Computed values

Compound & Space group & System & Theory & Remark & Result & expt. \\
\hline
Cu8 Li3 & P-1 & - & RPBE & +0.96 eV and +0.61 eV on other faces & adsorption energy of H less that of OH by RPBE 0.22 eV & - \\
NiAsO3 & P1 & (-121) surface & DFT (r2SCAN) & - & surface energy 0.8 J/m2 & - \\
Te3 Y1 & Cmcm & - & vdW-DF3-opt2 & - & energy of formation -1.0 eV/atom & - \\
B3 Fe5 & I4/mcm & - & DFT (r2SCAN) & - & shear modulus 150 GPa; Young's modulus 369 GPa & - \\
Ge2 Hf3 (001) & P4/mbm & - & DFT (r2SCAN) & on the Hf side of (001), nearest to Hf & barrier to splitting adsorbed H2O in r2SCAN 0.08 eV & - \\
Bi1 S3 Sb3 Te3 & Cm & - & r2SCAN+rVV10 & - & step in the vacuum level across a free layer 0.43 eV & - \\
Ni4 Pt5 (301) & I4/mmm & - & RPBE & - & adsorption energy of H by RPBE -0.46 eV; adsorption energy of OH by RPBE -0.11 eV; adsorption energy of H less that of OH by RPBE -0.35 eV & - \\
defect chalcopyrite CdAl2S4 & I-4 & (110) surface & DFT (r2SCAN) & - & surface energy 0.7 J/m2 & - \\
hexagonal WSi2 & P6222 & - & DFT (r2SCAN) & - & density 9.96 g/cm³; energy above competing phases 72 meV/atom; cohesive energy 6.01 eV/atom & density = 10.12 g/cm³ (CrSi2 type (C40), X-ray density) \\
Cu8 In7 S8 Se8 V1 & C2 & - & r2SCANh & - & volume 22 Å³/atom & - \\
Mg1 O3 Zn2 & Imm2 & - & hybrid DFT (HSE06) & - & net moment 0.0 μB/atom & - \\
Ag1 Ga1 S3 Zn1 (106) & I-42d & - & r2SCAN+rVV10 & - & surface energy 0.7 J/m2 & - \\
Na3BrCl2 & P-3m1 & - & DFT (r2SCAN) & - & density 2.60 g/cm³; energy above competing phases 6 meV/atom; cohesive energy 3.19 eV/atom & - \\
Al3 Er1 Ni2 & P6/mmm & oxygen interstitial defect & DFT (r2SCAN) & 4f moments left out & binding energy of one added O atom 3.90 eV; volume that one added O atom takes up 5.7 Å³; change of the cell's net moment with one O atom added 0.00 μB & - \\
C4 Cl1 O4 Re1 & P21/c & - & r2SCAN+rVV10 & - & depth of the self-trapped electron's level 0.52 eV; electron self-trapping energy 0.15 eV; depth of the level of an electron self-trapped on Re 0.52 eV & - \\
spinel CdAl2O4 & - & - & DFT (r2SCAN) & - & density 5.21 g/cm³; energy above competing phases 28 meV/atom; cohesive energy 5.50 eV/atom & - \\
Tl2SnO3 & Pnma & - & DD-RSH-CAM with spin-orbit coupling & - & calculated band gap 1.9 eV & - \\
Pd1 Si1 & P4/nmm & - & DFT (r2SCAN) & - & energy of formation -0.5 eV/atom & Pd1 Si1 (Pnma): formation enthalpy = -57.7 kJ/mol (298 K) \\
K3VO4 & I-42m & no spin & DFT (r2SCAN) & - & density 2.61 g/cm³; cohesive energy 4.64 eV/atom & - \\
Al1 N2 Ti1 & P4/mmm & - & DFT (r2SCAN) & - & net moment 0.0 μB/atom & - \\
Mn1 Si1 V6 & Pm-3 & - & DFT (r2SCAN) & - & largest atomic moment 2.24 μB; magnetisation 0.01 T; size of the spin polarisation at Fermi level 3 %; lead of parallel spins over the best other order 77 meV per magnetic atom & - \\
Ni2 O4 Zn1 (110) & I41/a & - & DFT (r2SCAN) & - & surface energy 1.2 J/m2 & - \\
Ba1 Pt5 (11-21) & P6/mmm & - & DFT (r2SCAN) & - & surface energy 1.5 J/m2 & - \\
Cd2 In1 Li1 S4 & Cm & - & r2SCAN+rVV10 & - & density 4.14 g/cm³; energy above competing phases 21 meV/atom; cohesive energy 3.33 eV/atom & - \\